| Formula | Space group | System | Functional | Directionally averaged κ_L at 300 K from the r2SCAN+U phonon BTE with one element's mass altered [W/m-K] | Phonon thermal conductivity κ_ph in the best heat-conducting direction at 300 K with the mass of one atomic species altered (Boltzmann transport, r2SCAN with a Hubbard U correction) [W/m-K] | Lattice thermal conductivity along the least conductive direction at 300 K (BTE, r2SCAN+U, atomic mass of one element modified) [W/m-K] | Lattice thermal conductivity anisotropy ratio κ_max/κ_min at 300 K (BTE, r2SCAN+U, one element's mass changed) | Directionally averaged lattice thermal conductivity of the isotopically pure crystal at 300 K from the Boltzmann transport equation using r²SCAN+U, with an altered atomic mass for one element [W/m-K] | Mean fractional linewidth ⟨Γ/ω⟩ at T = 300 K from the phonon BTE (r2SCAN+U, one element assigned a different mass) [%] |
|---|---|---|---|---|---|---|---|---|---|
| Pt2TiO6 | P42/mnm | temperature: 300, mass of: Ti, mass: 195.1 | Boltzmann equation in r²SCAN+U, with Ti's mass set to 195.1 | 23.12 | 24.69 | 22.33 | 1.11 | 23.85 | 0.73 |